First-principles data

We ran r2SCAN on Rb4Cd4O2Se3S (P1) and found that its hole mass (harmonic mean over directions) is 0.716 m_e and its energy of mixing from Rb2Cd2OSe2 and Rb2Cd2OS2 in the C2/m structure is 1.560 meV/atom. We ran HSE12s on orthorhombic Rb2Co2NiS4 (Fmmm, #69) (remark: doubtful) and found that its hole mass (harmonic mean over directions) is 0.943 m_e. We ran PBEsol on Cs4Se2TeS3 (P1) and found that its hole mass (harmonic mean over directions) is 1.679 m_e and its energy of mixing from Cs2SeS2 and Cs2SeTe2 in the Cmc21 structure is 13.66 meV/atom. We ran OFR2 on orthorhombic ordered Al2Te0.5S2.5 (Imm2, #44) (remark: doubtful) and found that its hole mass (harmonic mean over directions) is 2.318 m_e.